Calculated properties

At the HSE06 ΔSCF on r²SCAN+rVV10 geometries level, a surface In atom (bonded to 4 O, and to C of the adsorbate; 1.1 Å below the adsorbate-free surface's top heavy atom) beside intact adsorbed AlMe3 on bare a-InGaZnO4 surface (coverage 0.86 per nm²) (remark: its lab check passed, but had no case like this; one small patch, and a learned potential made the glass; at best metastable, as a reacted form is lower) shows an In 3d5/2 binding energy shift relative to the substrate peak of -0.06 eV.
According to r²SCAN ΔSCF on r²SCAN+rVV10 geometries, an In atom (in C2H6In; bonded to 2 C, and to O and Ge of the surface) of reacted InMe3 (split into C2H6In (on Ge and O) and CH3 (on Si)) on Si0.5Ge0.5(100) with Si–OH and Ge–H on every dimer, alternating sides along the dimer row (coverage 0.82 per nm²) (remark: not checked against measurements; one random arrangement of the alloy; other products may be lower) has a ΔBE(In 3d5/2) vs. In bonded to 3 C in InMe3(g) of -1.67 eV, an initial-state part of the In 3d5/2 shift (relative to In bonded to 3 C in gaseous InMe3) of 0.41 eV and a final-state (screening) part of the In 3d5/2 shift (relative to In bonded to 3 C in gaseous InMe3) of -2.08 eV.
According to r²SCAN ΔSCF on r²SCAN+rVV10 geometries, an In atom (in C2H6InO3; bonded to 2 C, and to O of the surface) of the adsorbed product of the step O-InMe2* + O3 → O-InMe(CH2-OOOH)* (earlier: InMe3 binds at O-H and loses Me as CH4) on OH-terminated α-cristobalite SiO2(101) bearing 4.9 single Si–OH groups per square nanometer (coverage 0.61 per nm²) (remark: not checked against measurements; the product may have lower forms) has a ΔBE(In 3d5/2) vs. In bonded to 3 C in InMe3(g) of 0.29 eV, an initial-state part of the In 3d5/2 shift (relative to In bonded to 3 C in gaseous InMe3) of 0.97 eV and a final-state (screening) part of the In 3d5/2 shift (relative to In bonded to 3 C in gaseous InMe3) of -0.68 eV.
At the PBEsol ΔSCF on r²SCAN+rVV10 geometries level, an In atom (in C2H6In; bonded to 2 C, and to 3 Ir of the surface) of the adsorbed product of the step InMe3 → InMe2* + Me* on bare Ir(111) (coverage 0.98 per nm²) (remark: not checked against measurements; the product may have lower forms) shows a core-level In 3d5/2 binding-energy shift (relative to In bonded to 3 C in gaseous InMe3, after adding the adsorbate-free surface's work function) of -1.42 eV.
According to PBEsol ΔSCF on r²SCAN+rVV10 geometries, an In atom (bonded to N and 2 C) of gaseous (bis(trimethylsilyl)amido)diethylindium (InEt2(hmds)) (isolated molecule) (remark: its lab check passed, but lacked some of these elements) has a ΔBE(In 3d5/2) vs. In bonded to 3 C in InMe3(g) of -0.29 eV.
According to r²SCAN ΔSCF on r²SCAN+rVV10 geometries, an In atom (in C2H6In; bonded to 2 C, and to 2 F of the surface) of reacted InMe3 (split into C2H6In (on F) and CH3 (on Hf)) on fluorinated monoclinic HfO2(-111), with 18.3 F per nm² (coverage 0.76 per nm²) (remark: not checked against measurements; the surface is metastable, as it has a lower form; other products may be lower) has a ΔBE(In 3d5/2) vs. In bonded to 3 C in InMe3(g) of 1.63 eV, an initial-state part of the In 3d5/2 shift (relative to In bonded to 3 C in gaseous InMe3) of 2.45 eV and a final-state (screening) part of the In 3d5/2 shift (relative to In bonded to 3 C in gaseous InMe3) of -0.82 eV.
According to PBEsol ΔSCF on r²SCAN+rVV10 geometries, an In atom (bonded to 6 N) of gaseous tris(N,N'-diisopropylformamidinato)indium (In(iPr-fmd)3) (isolated molecule) (remark: its lab check passed, but lacked some of these elements) has a ΔBE(In 3d5/2) vs. In bonded to 3 C in InMe3(g) of -1.38 eV.
According to r²SCAN ΔSCF on r²SCAN+rVV10 geometries, an In atom (in CH3In; bonded to C, and to 3 Ru of the surface) of reacted InMe3 (split into CH3In (on Ru) and 2 × CH3 (on Ru)) on bare (0001)-oriented ruthenium surface (coverage 0.99 per nm²) (remark: not checked against measurements; other products may be lower) has a core-level In 3d5/2 binding-energy shift (relative to In bonded to 3 C in gaseous InMe3, after adding the adsorbate-free surface's work function) of -1.77 eV, an initial-state part of the In 3d5/2 shift (relative to In bonded to 3 C in gaseous InMe3, after adding the adsorbate-free surface's work function) of 1.43 eV and a final-state (screening) part of the In 3d5/2 shift (relative to In bonded to 3 C in gaseous InMe3, after adding the adsorbate-free surface's work function) of -3.20 eV.